| compound | space group | case | theory | remark | E<sub>vac</sub> − E<sub>VBM</sub> [eV] | experimental value |
|---|---|---|---|---|---|---|
| ZnGeN<sub>2</sub> (zinc germanium nitride) | R3m | (11-20) slab, 8.1 Å thick | GGA-PBE | - | 5.47 | - |
| HfZrO<sub>4</sub> (HZO) | P2<sub>1</sub>/m | (001) slab, 14.3 Å thick | HSE06@PBE | doubtful: the cells may differ in a second way, such as a distortion that only some of them made, so their differences needn't come from the stated change | 6.93 | - |
| ZrHfS<sub>2</sub>Se<sub>2</sub> | P2/m | 2D slab, 1 layer thick | PBE0@PBE | - | 6.61 | - |
| hexagonal gallium nitride | - | (10-10) slab, 8.3 Å thick | DFT-LDA | - | 6.03 | GaN (P63mc): ionisation energy 7.5 eV (p-type; sum of electron affinity and band gap) |